Computed values

With rev-vdW-DF2 with spin-orbit coupling, we obtain for a 5-layer stack of H-MoTe2 in AbA BcB AbA BcB CaC stacking (sites lettered from the bottom, anions in capitals) (remark: not checked against measurements) a VB edge position at K relative to E_vac on the upper side of -4.956 eV, a contribution of layer 1 from the bottom to the valence band maximum of 0.00 %, a contribution of layer 2 from the bottom to the valence band maximum of 0.00 %, a contribution of layer 3 from the bottom to the valence band maximum of 0.00 %, a contribution of layer 4 from the bottom to the valence band maximum of 2 % and a contribution of layer 5 from the bottom to the valence band maximum of 98 %.

Calculations on PtSSe/HfS2 heterobilayer (top/bottom) in AbC/AcB stacking, upper layer Se-Pt-S bottom to top (sites lettered from the bottom, anions in capitals, strained to a common lattice) with HSE06 on r2SCAN+rVV10 geometries (remark: not checked against measurements) yield a VBM at Γ relative to the vacuum level above of -6.977 eV, a contribution of layer 1 from the bottom to the valence band maximum of 0.00 %, a contribution of layer 2 from the bottom to the valence band maximum of 100 %, a conduction band minimum at M relative to the top vacuum level of -5.754 eV, a wavefunction weight on layer 1 from the bottom at the conduction band edge Ec of 100 % and a wavefunction weight on layer 2 from the bottom at the conduction band edge Ec of 0.00 %.